Computed values

Q: What does DFT (r2SCAN) give for the (100) surface of NiSi in Pnma (MnP-type structure, axes b < a < c, 15.3 Å slab, cut between atomic planes 0.87 Å apart, with Ni outermost on one side and Si on the other, reconstructed in a cell of 5.56 × 6.69 Å, on the side cut with Ni outermost, for the outermost Si atom) (remark: r2SCAN probably overstates the clean faces' magnetism)?
A: The q_Bader is 0.28 e and the closest Si-Ni contact is 2.257 Å.

Q: What does HISS give for an As vacancy near the Al2O3/cation-terminated In0.5Ga0.5As(001) interface (4.8 Å into the In0.5Ga0.5As from interface 2, the lower cation-terminated (001) face of In0.5Ga0.5As against Al2O3, at a site bonded to 2 Ga + 2 In) (remark: one site in one model; one charge is only metastable; the same calculation in HSE06 missed its lab check)?
A: The defect transition level (+3/+1) above E_V of In0.5Ga0.5As is -0.01 eV, the defect transition level (+2/+1) above E_V of In0.5Ga0.5As is -0.32 eV and the defect transition level (+1/-1) above E_V of In0.5Ga0.5As is 0.94 eV.

Q: What does HSE06 on r2SCAN geometries give for an O atom (bonded to 3 In and 1 Zn; 2.62 Å from the defect) at an O vacancy (charge 0; the missing O was bonded to 3 In and 1 Zn; nearest metals Zn at 1.9 Å, In at 2.0 Å, In at 2.1 Å, In at 2.3 Å and In at 3.7 Å) in amorphous In-Ga-Zn oxide (In:Ga:Zn = 4:1:1) (remark: such values missed their lab check; a learned potential made the glass; it may ionize in a larger cell)?
A: The ¹⁷O QCC (C_Q) is 5.22 MHz.

Task: estimate the ωB97M-V/C-PCM//B3LYP-D4 result for the aqueous cleavage of the Si-Cl bond of SiCl(OH)2-Cl by OH⁻ (3 further explicit waters, etchant at 1 mol/L, direct path with no adduct) (remark: this method missed its lab check).
Answer: G(reactant complex) − G(separated reactants) at 25 °C -49.8 kJ mol⁻¹, G(TS) − G(separated reactants) for Si–O bond making, Si–Cl bond breaking and 3 H transfers at 25 °C -2.0 kJ mol⁻¹ and G(product complex) − G(separated reactants) at 25 °C -146.0 kJ mol⁻¹

Q: What does r2SCAN+rVV10 give for a Si dangling bond (backed by two Si and one O) near the interface of Al-doped HfO2/SiO2 on Si(001) (0.5 Å into the Si from interface 1, the upper (001) face of Si against SiO2, total charge 0, reaction: Si• + H2 → Si-H + H) (remark: one path at one site in one model; the end is hardly a minimum; the same calculation in HSE06 missed its lab check)?
A: The final-state energy relative to the isolated neutral dangling bond and gas-phase H2 is 0.85 eV.

Task: estimate the r2SCAN+rVV10 result for the etch step (*O)2SiF2 + F(g) → (*O)SiF3 + *O• (F• breaking the Si-O back bond, from the Si side) on amorphous SiO2 with 4.1 F/nm² (at a site where one Si atom starts bonded to F at 1.56, F at 1.58, O at 1.60, O at 1.61 Å, 1.45 nm² cell) (remark: this method missed its lab check on barriers; one patch of a glass that a learned potential made; one site of one small amorphous model; semilocal DFT tends to lower or remove radicals' barriers; the saddle covers only a later part of the step; the surface is metastable, as it has a lower form).
Answer: energy barrier from the start of the reaction path 0.07 eV, saddle-point energy relative to the separated reactants -0.44 eV and effective barrier, defined as the largest rise from any state to a later state 0.07 eV

Q: What does DFT (r2SCAN) give for a Zn atom (bonded to 4 O; 3.87 Å from the defect) at an O vacancy (charge 0; the missing O was bonded to 3 In and 1 Zn; nearest metals In at 1.7 Å, In at 1.9 Å, Zn at 2.2 Å, In at 2.7 Å and In at 3.5 Å) in amorphous In-Ga-Zn-O (In:Ga:Zn = 5:1:3) (remark: such values missed their lab check; a learned potential made the glass)?
A: The ⁶⁷Zn quadrupole coupling constant (C_Q) is 17.7 MHz and the electric-field-gradient (EFG) asymmetry η is 0.06.

Task: estimate the DFT (r2SCAN) result for an In atom (bonded to 6 O; 2.32 Å from the defect) at an O vacancy (charge 0; the missing O was bonded to 2 In and 2 Ga; nearest metals In at 1.9 Å, Ga at 2.2 Å, In at 2.3 Å, Ga at 2.4 Å and In at 2.9 Å) in amorphous In-Ga-Zn-O (In:Ga:Zn = 3:2:1) (remark: such values missed their lab check, which had only other elements; a learned potential made the glass).
Answer: C_Q(¹¹⁵In) 162 MHz and electric-field-gradient (EFG) asymmetry η 0.40

Q: What does ωB97M-V//ωB97X-D3(BJ) give for the gas-phase dissociation Mo(PhEt)(CO)⁺ → Mo(PhEt) + CO⁺ (PhEt: ethylbenzene) (remark: not checked against measurements)?
A: The dissociation energy D_0 is 9.94 eV.

Q: What does a mean-field microkinetic model on optB88-vdW//rev-vdW-DF2 (worse than guessing on published processes) give for the WSi2 film grown by thermal ALD from successive W(CO)6, SiHCl3 and H2 exposures, in that order, on Si-terminated tetragonal-phase WSi2(112) (doses: 10 Pa for 2 s then 100 Pa for 10 s then 100 Pa for 10 s, with 5 s purges) (remark: this model missed its lab check; growth from the precursor alone may be false; the model has no sink for the precursor's carbon, so any that stays limits growth; no growth of WSi2, with solid WC favoured; that may be false, as this functional puts deposition too far uphill; not yet steady)?
A: The net growth per cycle (GPC) of Si at 200 °C is 0.00 atoms/nm² and the net growth per cycle (GPC) of W at 200 °C is 0.034 atoms/nm².

Q: What does r2SCAN+rVV10//rev-vdW-DF2 give for the step in which adsorbed CH3N(CH3)CH2C(CH3)(O)O and adsorbed O react to give adsorbed CH3N(CH3)CHC(CH3)(O)O and adsorbed OH on Cu(111) (remark: the same calculation in rev-vdW-DF2 missed its lab check)?
A: The E_TS − E_IS, with the reactants adsorbed separately as the initial state is 1.32 eV.

Task: estimate the transition-state theory on rev-vdW-DF2//r2SCAN+rVV10 result for the reaction Si-H* + BuSH → Si-SBu* + H2 (BuSH = butanethiol) on Si0.5Ge0.5(100)-(2×1):H (1 H per dimer atom) (1.22 nm² cell, gas at 10 Pa) (remark: not checked against measurements; one random arrangement of the alloy).
Answer: lg(k_des/s⁻¹) for gaseous product desorption, T = 250 °C 12.3

Q: What does hybrid DFT (HSE06) give for SH substituting for Se in freestanding monolayer 2H-WSe2 (remark: such values missed their lab check)?
A: The E(0/+1) - E_VBM is 1.25 eV, the E_CBM - E(0/+1) is 0.82 eV, the charge-state transition energy E(+1/0) on the absolute vacuum scale is -4.22 eV, the E(-1/0) - E_VBM is 2.22 eV, the E_CBM - E(-1/0) is -0.14 eV and the charge-state transition energy E(0/-1) on the absolute vacuum scale is -3.26 eV.

Q: What does ωB97M-V/SMD//B3LYP-D4 give for the first intermediate in the aqueous cleavage of the Si-O bond of Si(OH)3-OSiH3 (a cluster model of SiO2) by HF2⁻ with NH4⁺ (3 further explicit waters, etchant at 1 mol/L, its parts already together, associative path; at this point: adduct)?
A: The Wiberg bond index of the Si–O bond to the leaving group is 0.53, the q_IAO(central Si) is 1.90 e, the leaving-oxygen IAO charge is -1.02 e and the Wiberg bond index (WBI) for the new Si-F bond is 0.48.

Task: estimate the HSE06 on r2SCAN+rVV10 geometries result for O-doped wurtzite AlN with O on 6.25% of anion sites and charge-compensating vacancies on 2.08% of cation sites (stress-free, Al47N45O3 cell, lowest unconstrained path found for polarization reversal in 48 formula units) (remark: not checked against measurements).
Answer: energy barrier to polarisation reversal, ΔE_b 80.1 meV per formula unit

Q: What does ωB97X-D3(BJ) give for gaseous InMe3(NHMe2)⁻ (doublet, in loosely held pieces, anion of: (dimethylamine)trimethylindium) (remark: the ion is at best metastable)?
A: The zero-point energy E_ZP is 5.386 eV.

Q: What does DD-RSH-CAM give for a bromine-for-nitrogen substitution in h-boron nitride in P63/mmc?
A: The d_NN(Br–B) at q = +2 is 1.98 Å, the off-center displacement of Br (charge state +2) is 0.93 Å, the d_NN(Br–B) at q = +1 is 1.98 Å, the off-center displacement of Br (charge state +1) is 1.10 Å, the d_NN(Br–B) at q = 0 is 2.01 Å and the off-center displacement of Br (charge state 0) is 1.35 Å.

Task: estimate the r2SCAN+rVV10 result for a free-standing (001) film of 6 cation layers cut from monoclinic (P21/c) HfO2 (with 2 H2O taken up on each face per 26 Å² cell) (remark: not checked against measurements; sensitive to the arrangement of H; the k-mesh can miss a band edge).
Answer: electron affinity E_vac − E_C (bulk E_C, avg. of both faces) 1.73 eV

Q: What does TASK on r2SCAN geometries give for InAs (F-43m) at a substitutional Cd doping level of 5.6×10²⁰ cm⁻³ (In-site dopant fraction x = 3.12%) (periodic array of neutral dopants, at the undoped r2SCAN+rVV10 lattice, no spin-orbit coupling) (remark: not checked against measurements)?
A: The band velocity at the Fermi surface normalized to the undoped band's (corrected for the dopant array's band folding) is 0.99, the fraction of spectral weight remaining in the unfolded band at the Fermi surface (FS) is 94 %, the fraction of the band's weight on cadmium at the Fermi surface is 2.5 % and the fraction of the band on the replaced host atom prior to doping, at the Fermi surface is 0.8 %.

Q: What does optB88-vdW on rev-vdW-DF2 geometries give for an ordered monolayer of the phosphonic acid C2H7O3P (R-PO(OH)2 → RPO3H* + ½ H2, R = ethyl) on bare Mo(110) (3.58 molecules per nm², 1 per cell) (remark: this kind of calculation missed its lab check; such changes were mostly too negative; noisy by about 0.05 eV)?
A: The overlayer-induced change in work function ΔW is -2.10 eV.

Q: What does transition-state theory on rev-vdW-DF2//r2SCAN+rVV10 give for the reaction O-H* + Mo(NtBu)2(NMe2)2 → O-Mo(NtBu)2(NMe2)* + HNMe2 (Mo(NtBu)2(NMe2)2 = bis(tert-butylimido)bis(dimethylamido)molybdenum) on Cu2O(100) with 5.6 bridging OH/nm² (model of native copper oxide) (1.43 nm² cell, gas at 10 Pa) (remark: this method missed its lab check on sticking probabilities)?
A: The log10 of the net turnover frequency in s⁻¹ at 150 °C, neglecting competing reactions is 1.3, the log10 of the net turnover frequency in s⁻¹ at 250 °C, neglecting competing reactions is -0.1, the log10 of the net turnover frequency in s⁻¹ at 350 °C, neglecting competing reactions is -1.1 and the log10 of the net turnover frequency in s⁻¹ at 450 °C, neglecting competing reactions is -1.8.

Task: estimate the rev-vdW-DF2 result for HCOOH on Ru(0001) (remark: this method missed its lab check on binding energies).
Answer: harmonic free energy of adsorption at 10 Pa and 200 °C 0.37 eV, harmonic free energy of adsorption at 10 Pa and 300 °C 0.61 eV and harmonic free energy of adsorption at 10 Pa and 400 °C 0.85 eV

Task: estimate the r2SCAN+rVV10 result for antipolar orthorhombic (Pbca) HfO2 with Sc on 18.8% of the cation sites and compensating vacancies on 4.69% of the O sites (stress-free, one quasi-random Hf26Sc6O61 cell) (remark: not checked against measurements).
Answer: shortest axis of the pseudocubic unit cell 5.010 Å, length of the middle pseudocubic axis 5.062 Å and long-axis lattice parameter of the pseudocubic cell 5.171 Å

Q: What does HISS give for an O₂Si≡Si• centre near the SiO2/Si(111) interface (1.4 Å into the amorphous SiO2 from interface 1) (remark: one site in one model; one charge is only metastable; the same calculation in HSE06 missed its lab check)?
A: The trap energy E_T − E_V for the 0/-1 transition, referenced to the Si valence band is 2.03 eV.

Q: What does harmonic transition-state theory on r2SCAN+rVV10//rev-vdW-DF2 give for the reaction Ni(CO)2* → Ni(CO)* + CO* on Ni(111) (remark: the same calculation in rev-vdW-DF2 missed its lab check on barriers)?
A: The log10 of the forward rate constant in s⁻¹ at 200 °C is 10.2, the log10 of the forward rate constant in s⁻¹ at 300 °C is 10.6, the log10 of the forward rate constant in s⁻¹ at 400 °C is 10.9 and the common logarithm of the rate constant of the back reaction in s⁻¹ per site, at 300 °C and unit coverages is 11.5.

Q: What does r2SCAN+rVV10 give for rutile TiO2 ((110) film at +0.5% biaxial strain, space group Imma, the ideal rutile cell's axes a ≤ b) (remark: this method missed its lab check; its symmetry isn't settled; r2SCAN+rVV10 missed a lab check of how strain shifts anatase's soft mode; undoped rutile TiO2 comes out much too soft)?
A: The wavenumber of the soft transverse optical phonon polarised along a is 86 cm-1, the soft-mode frequency along the b axis is 86 cm-1, the frequency of the soft mode polarized along c is 72 cm-1, the soft-mode fraction of the ionic dielectric constant along a is 0.20, the soft-mode share of the b-axis lattice permittivity is 0.20 and the soft-mode fraction of the ionic dielectric constant along c is 0.33.

Task: estimate the r2SCAN + a Boltzmann size-effect model result for φ-In2Ag ((100) top surface, current along [001], single crystal with fully diffuse surfaces) (remark: not checked against measurements; its bulk resistivity comes from a calculation that missed its lab check).
Answer: ρ_film (5 nm, 295 K) 22.8 μΩ-cm, ρ_film (10 nm, 295 K) 18.4 μΩ-cm and ρ_film (20 nm, 295 K) 15.9 μΩ-cm

Q: What does CCSD(T)//PBE0-D3(BJ) give for the gas-phase reaction Se(iPr)2 → Se(iPr) + iPr?
A: The enthalpy of bond dissociation at 298 K is 269.3 kJ mol⁻¹.

Q: What does rev-vdW-DF2 give for CH3 adsorbed on the Si-terminated (10-11) surface of hexagonal MoSi2 (remark: this method missed its lab check on binding energies)?
A: The harmonic free energy of adsorption at 10 Pa and 200 °C is -1.24 eV, the harmonic free energy of adsorption at 10 Pa and 300 °C is -1.00 eV and the harmonic free energy of adsorption at 10 Pa and 400 °C is -0.77 eV.

Q: What does DFT (r2SCAN) give for oxygen at an interstitial site in nickel monoaluminide in Pm-3m (another low site, O next to 3 Al and 2 Ni, 1.47 Å from the nearest ideal Ni site)?
A: The closest O-Al contact is 1.82 Å and the closest O-Ni contact is 1.89 Å.

Q: What does DFT (r2SCAN) give for oxygen-deficient antipolar Pbca HfO2 with cation fractions of 12.5% Gd and 6.25% Ti compensated by vacancies at 3.12% of the oxygen positions (stress-free, one quasi-random Hf26Gd4Ti2O62 cell) (remark: not checked against measurements; the polar phase is strongly distorted)?
A: The E − E_Pca2_1 is -13.3 meV per formula unit.

Task: estimate the r2SCAN+rVV10 result for a supported Mo_2 cluster on a graphene sheet (lowest form found, unreacted with the surface) (remark: this method missed its lab check).
Answer: binding energy per atom relative to isolated adatoms (positive = bound) 1.28 eV, detachment energy of one atom to an isolated adatom 2.56 eV, formation energy per metal atom (reference: bulk metal) 4.42 eV and mean adsorption energy per atom relative to free atoms (positive = exothermic) 1.57 eV